Computed values

[r2SCAN+rVV10] TcO3F [P2_1/c], at 300 kelvin: lattice thermal conductivity κ_l in the b direction = 2.0 W/m-K
[r²SCAN] Fe2RhIr3 [Cmcm]: iron electric field gradient (V_zz) = -0.57 ×10²¹ V/m², Fe quadrupolar asymmetry parameter η_Q = 0.48, Rh quadrupolar asymmetry parameter η_Q = 0.49
[HSE06+SOC] 2H-MoSe2 [P6_3/mmc]: carrier concentration n = p in the undoped material at 600 K = 1.9e+14 cm⁻³
[r2SCAN with HSE06 band edges] Ba3(BO3)P [P6_3/mmc], P-on-O antisite (P_O), growth conditions most conducive to defect formation (remark: further charges may be stable): formation energy (E_F = E_g/2) = 1.75 eV